Computed values

At the DFT-HSE06 level, the (10-11) surface of hexagonal ZrO (P-62m) (5.2 Å film) shows a D(E) averaged from about 0.2 eV below to about 0.2 eV above EF of 0.399 states/eV per atom.

At the DFT-r2SCAN level, the (0001) surface of La3Co3Bi (P63/m) (10.6 Å film) shows a D(E) averaged from about 0.2 eV below to about 0.2 eV above EF of 0.572 states/eV per atom, a spin polarization near EF of -7.07 % and a largest single-site spin moment (m_max) of 1.860 μ_B.

According to r2SCAN+rVV10, the (100) surface of AgCu2Al (Pmmn) (4.3 Å film) has a D(E) averaged from about 0.2 eV below to about 0.2 eV above EF of 0.451 states/eV per atom.

According to optB86b-vdW, La1 N1 Ni1 Si1(1 0 0) (P4/nmm) (film 3.8 angstroms in thickness) has a D(E) averaged from about 0.2 eV below to about 0.2 eV above EF of 0.346 states/eV per atom.

At the r2SCAN+SOC level, B19 TiPt (Pmma) shows a D(E) averaged from about 0.2 eV below to about 0.2 eV above EF of 0.838 states/eV per atom and an average Fermi velocity of 3.619 10⁵ m/s.

According to DFT-HSE06, Pd3 Ti1 Zn2(1 0 1) (P4/mmm) (film 11.0 angstroms in thickness) has a D(E) averaged from about 0.2 eV below to about 0.2 eV above EF of 0.316 states/eV per atom, a spin polarization near EF of 22.93 % and a largest single-site spin moment (m_max) of 1.036 μ_B.

According to DFT-PBEsol, C14 Nb₂Ni₃Si(101̄0) (film 8.3 angstroms in thickness) has a D(E) averaged from about 0.2 eV below to about 0.2 eV above EF of 1.293 states/eV per atom.

According to DFT-r2SCAN, P2 Sc1 Zr1 (R3̄m) has a D(E) averaged from about 0.2 eV below to about 0.2 eV above EF of 0.374 states/eV per atom and an average Fermi velocity of 6.442 10⁵ m/s.

According to r2SCAN+rVV10, the (001) surface of In4GeS3 (Pmmn) (8.5 Å film) has a D(E) averaged from about 0.2 eV below to about 0.2 eV above EF of 0.168 states/eV per atom.

At the r2SCAN+rVV10 level, C1 V3(0 1 0) (Pnma) (film 13.1 angstroms in thickness) shows a D(E) averaged from about 0.2 eV below to about 0.2 eV above EF of 0.837 states/eV per atom.

According to vdW-DF-C09, Al1 Sc4 Zn3(112̄0) (R3̄m) (film 11.7 angstroms in thickness) has a D(E) averaged from about 0.2 eV below to about 0.2 eV above EF of 1.046 states/eV per atom.

According to DFT (LDA), PtB (I4/mmm) has a D(E) averaged from about 0.2 eV below to about 0.2 eV above EF of 0.096 states/eV per atom.

At the optB86b-vdW level, V2MoMn (Fm-3m) shows a D(E) averaged from about 0.2 eV below to about 0.2 eV above EF of 0.622 states/eV per atom and an average Fermi velocity of 4.856 10⁵ m/s.

At the HSEsol level, Ru5 Sc4 Zr1(1 0 1) (P4/mmm) (film 12.5 angstroms in thickness) shows a D(E) averaged from about 0.2 eV below to about 0.2 eV above EF of 0.536 states/eV per atom.

According to DFT-r2SCAN, C2 Sb1 Sn1 Zr4 (P6̄m2) has a D(E) averaged from about 0.2 eV below to about 0.2 eV above EF of 0.479 states/eV per atom.

At the vdW-DF2 level, a (100) slab of Au1 Cu2 In4 (thickness ≈ 11 Å, indices referred to the ordered cell) (remark: doubtful) shows a D(E) averaged from about 0.2 eV below to about 0.2 eV above EF of 0.439 states/eV per atom.